Computed values

V2TiC2 (R-3m, no. 166)
functional: r2SCAN meta-GGA
bulk modulus B0: 237 GPa

Ag4LiF5 (P3m1, no. 156)
functional: r2SCAN meta-GGA
E_form: -1.5 eV atom⁻¹